Simulation summary

According to LDA, PbTaNb2O6 (Amm2) has a crystal density of 8.983 g/cm³, an average nearest-neighbor distance ⟨d_NN⟩ of 2.048 angstrom, a cell length a of 2.842 angstrom, a unit-cell edge length b of 11.91 angstrom and a c-axis lattice parameter of 7.316 angstrom.

According to PBEsol, AgCrS2 (R-3m) has a crystal density of 5.016 g/cm³, an average nearest-neighbor distance ⟨d_NN⟩ of 2.345 angstrom, a cell length a of 3.447 angstrom, a c-axis lattice parameter of 21.62 angstrom and a ⟨d_NN⟩ (Ag site, 2-fold coordination) of 2.341 angstrom.

At the PBE level, GaAlPSb (Cm) shows a crystal density of 4.123 g/cm³, an average nearest-neighbor distance ⟨d_NN⟩ of 2.474 angstrom, a cell length a of 15.31 angstrom, a unit-cell edge length b of 4.125 angstrom, a c-axis lattice parameter of 7.170 angstrom and a β angle of the conventional unit cell of 117.5 deg.

At the PBE level, Lu2PdGa8 (P4/mmm) shows a crystal density of 8.242 g/cm³, an average nearest-neighbor distance ⟨d_NN⟩ of 2.781 angstrom, a cell length a of 4.309 angstrom, a c-axis lattice parameter of 11.01 angstrom and a ⟨d_NN⟩ (Pd site, 8-fold coordination) of 2.583 angstrom.

According to LDA, InGaBi2 (R3m) has a crystal density of 7.489 g/cm³, an average nearest-neighbor distance ⟨d_NN⟩ of 2.748 angstrom, a cell length a of 4.549 angstrom, a c-axis lattice parameter of 22.36 angstrom and a ⟨d_NN⟩ (Bi site, 4-fold coordination) of 2.791 angstrom.

At the PBEsol level, PdCo3GeSi3 (Pm) shows a crystal density of 7.325 g/cm³, an average nearest-neighbor distance ⟨d_NN⟩ of 2.289 angstrom, a cell length a of 5.276 angstrom, a unit-cell edge length b of 3.163 angstrom, a c-axis lattice parameter of 5.980 angstrom and a β angle of the conventional unit cell of 90.52 deg.

At the PBEsol level, Ag2CuAl2 (I4/mmm) shows a crystal density of 7.455 g/cm³, an average nearest-neighbor distance ⟨d_NN⟩ of 2.642 angstrom, a cell length a of 2.890 angstrom, a c-axis lattice parameter of 17.77 angstrom and a ⟨d_NN⟩ (Ag site, 8-fold coordination) of 2.820 angstrom.

According to PBEsol, K4HfCO6 (Imm2) has a crystal density of 3.521 g/cm³, an average nearest-neighbor distance ⟨d_NN⟩ of 1.941 angstrom, a cell length a of 6.695 angstrom, a unit-cell edge length b of 10.20 angstrom, a c-axis lattice parameter of 6.119 angstrom and a ⟨d_NN⟩ (Hf site, 3-fold coordination) of 1.944 angstrom.

According to PBEsol, MoCo2 (Fd-3m) has a crystal density of 10.21 g/cm³, an average nearest-neighbor distance ⟨d_NN⟩ of 2.441 angstrom, a cell length a of 6.528 angstrom and a ⟨d_NN⟩ (Mo site, 16-fold coordination) of 2.737 angstrom.

According to PBEsol, KSr2AsBr2 (P-6m2) has a crystal density of 3.737 g/cm³, an average nearest-neighbor distance ⟨d_NN⟩ of 3.171 angstrom, a cell length a of 4.395 angstrom, a c-axis lattice parameter of 11.93 angstrom and a ⟨d_NN⟩ (Br site, 6-fold coordination) of 3.310 angstrom.

According to PBE, HfZrSi2O8 (Pm) has a crystal density of 5.679 g/cm³, an average nearest-neighbor distance ⟨d_NN⟩ of 1.747 angstrom, a cell length a of 5.432 angstrom, a unit-cell edge length b of 3.628 angstrom, a c-axis lattice parameter of 6.885 angstrom and a β angle of the conventional unit cell of 102.1 deg.

At the PBE level, cubic SrNbO3 (biaxially strained by -0.75% in the (110) plane) shows a crystal density of 5.712 g/cm³, an average nearest-neighbor distance ⟨d_NN⟩ of 2.188 angstrom, a shortest Sr–neighbor distance in the first coordination shell of 2.850 angstrom, a distance from strontium to the furthest atom in its first coordination sphere of 2.891 angstrom and a lattice strain Δd/d_0 of the (110) planes of 0.675 %.